{"formula": "zinc blende AlN with Y on 33.3% of the cation sites", "case": "stress-free, one quasi-random Al32Y16N48 cell", "xc": "r2SCAN+rVV10", "cell volume normalised by the number of cation sites [Å³]": 25.13}
{"formula": "elementary step SiCl2CH3* + * → SiClCH3* + Cl* on C54-TiSi2(111) with Si termination", "xc": "r2SCAN+rVV10//rev-vdW-DF2", "remark": "not checked against measurements", "reaction energy with each species adsorbed separately [eV]": 0.00}
{"formula": "lanthanum–gallium co-doped tetragonal ZrO2 (P42/nmc), on 6.25% and 6.25% of cation sites respectively, with 3.12% of O sites vacant as compensation", "case": "0 GPa, Zr28La2Ga2O62 quasirandom supercell, single configuration", "xc": "r2SCAN+rVV10", "remark": "not checked against measurements; the tetragonal cell is distorted, and is tetragonal only on average", "VRH bulk modulus [GPa]": 203, "Hill average of the shear modulus, μH [GPa]": 70}
{"formula": "Ta(CH3)Cl/ε-TaN(10-11) (N-terminated surface)", "xc": "r2SCAN+rVV10//rev-vdW-DF2", "remark": "the same calculation in rev-vdW-DF2 missed its lab check", "ΔE_form (ref. Ta(s), CH4(g), HCl(g), H2(g)) [eV]": -1.91}
{"formula": "F-43m SiGe host with nitrogen incorporated at 1.56% of the germanium lattice positions (3.7×10²⁰ cm⁻³)", "case": "ordered alloy, periodic dopants (q = 0, site sym. 3m), undoped r2SCAN cell, w/o SOC", "xc": "LAK on r2SCAN geometries", "remark": "not checked against measurements", "shift of the valence band maximum on doping, referenced to the host atomic cores [eV]": -0.017, "Bloch spectral weight of the VB edge [%]": 94, "nitrogen character of the valence band edge [%]": 0.8, "VBM exchange splitting ΔEex (minority − majority) [eV]": -0.008}
{"formula": "amorphous InGaZnO4 of low density (4.75 g/cm³)", "case": "O atom (bonded to 1 In, 1 Ga and 1 Zn; 3.92 Å from the defect) at interstitial H (charge +1; as a hydroxyl; nearest metals Ga at 2.5 Å, Ga at 2.7 Å, In at 2.8 Å, Ga at 3.3 Å and Ga at 3.9 Å)", "xc": "DFT (r2SCAN)", "remark": "such values missed their lab check; a learned potential made the glass; includes a lasting rearrangement of the glass", "¹⁷O quadrupole coupling C_Q (eQV_zz/h) [MHz]": 6.38, "quadrupolar asymmetry parameter ηQ": 0.24}
{"formula": "gas-phase reaction PCl2I → PCl2 + I", "xc": "a collision-limit estimate on PBE0-D3(BJ)", "remark": "not checked against measurements", "upper-limit estimate of log10(k∞ / s⁻¹) at T = 200 °C": -4.3, "upper-limit estimate of log10(k∞ / s⁻¹) at T = 300 °C": -0.8, "upper-limit estimate of log10(k∞ / s⁻¹) at T = 400 °C": 1.7}
{"formula": "Mo", "sg": "Im-3m", "case": "Zn on Mo's site at the 1/2⟨111⟩ edge dislocation, Burgers vector 1/2⟨111⟩, line along ⟨112⟩, glide plane (110), one defect per 7.7 Å of line", "xc": "DFT (PBEsol)", "dNN(Zn) in the bulk [Å]": 2.74, "q_Löwdin(Zn), bulk [e]": 1.06}
{"formula": "m-HfO2", "case": "Ti substituting for Hf next to a missing O atom, charge -1, spin 1/2, on the O site with 3 Hf at a mean 2.08 Å, about C1 symmetry, nucleus: O with 2 Hf at 2.02 to 2.03 Å and 1 Ti at 2.06 Å, 2.06 Å from the atom with the most spin", "xc": "hybrid DFT (HSE06)", "¹⁷O isotropic hyperfine coupling constant [MHz]": 5.13, "b(¹⁷O) in A∥ = a + 2b [MHz]": -1.73, "¹⁷O quadrupole coupling constant [MHz]": 0.78, "electric field gradient asymmetry parameter": 0.43, "spin-up minus spin-down electron count in the atom's Voronoi cell [electrons]": 0.007, "l = 0 projected spin population in the atom's PAW sphere [electrons]": -0.001}
{"formula": "amorphous Ga2O3", "case": "O vacancy (charge +1; the missing O was bonded to 3 Ga; nearest metals Ga at 1.8 Å, Ga at 1.9 Å, Ga at 2.6 Å, Ga at 3.1 Å and Ga at 3.5 Å)", "xc": "HSE06 on r2SCAN geometries", "remark": "not checked against measurements; a learned potential made the glass; this form is never the stable one in HSE06", "RMS field spread σB of the whole In, Ga and H EPR hyperfine pattern about its center of gravity [mT]": 107.3, "second-moment width √M2 of the full In, Ga and H ESR hyperfine envelope omitting the nucleus with the largest share of M2 [mT]": 13.9, "effective fraction of the ~180-atom cell over which the spin is delocalised (participation ratio)": 0.030}
{"formula": "FeAl", "sg": "#221", "case": "γ-line for a rigid shift of 1/2[1-11] on the (110) plane", "xc": "LDA on r2SCAN geometries", "remark": "not checked against measurements", "unstable stacking energy, atoms relaxed laterally as well as along the fault normal [mJ/m²]": 883}
{"formula": "2H-phase MoS2 (P63/mmc) with 6.25% substitution of P for S (dopant density 2.3×10²¹ cm⁻³)", "case": "charge-neutral periodic doped supercell of the layered bulk, at the pristine r2SCAN+rVV10 lattice parameters", "xc": "r2SCAN+rVV10", "remark": "not checked against measurements", "average linear lattice strain if the cell were allowed to relax [%]": -0.296, "lattice strain parallel to c on releasing the cell constraint [%]": -1.716, "fractional change in lattice spacing normal to c if the supercell were relaxed [%]": 0.414, "dopant-induced linear strain normalized to dopant density [Å³]": -1.28, "calculated strain-only band gap change ΔEg on doping [eV]": -0.100}
{"formula": "hexagonal InN", "case": "Mo in an interstitial position", "xc": "DFT (r2SCAN)", "r_min(Mo–N), charge state q = +5 [Å]": 1.95}
{"formula": "Ir", "sg": "#225", "case": "exchange of a solute Al atom with a neighboring Ir vacancy, jump vector (0, 0.5, 0.5) in fractional coordinates, jump length 2.72 Å", "xc": "DFT (PBEsol)", "remark": "not checked against measurements", "saddle-point energy relative to the initial state [eV]": 0.70}
{"formula": "reaction Ru(EtCp)(dmpd)* → Ru(EtCp)* + dmpd* on Ru(10-11)", "case": "dmpd: 2,4-dimethylpentadienyl", "xc": "RPBE//rev-vdW-DF2", "remark": "this method puts whole depositions too far uphill", "reaction energy with each species adsorbed separately [eV]": -3.06}
{"formula": "cubic InAs", "sg": "#216", "case": "Ni substituting for In", "xc": "r2SCAN+rVV10", "net atomic charge of Ni from Bader analysis, defect charge state -1 [e]": 0.39}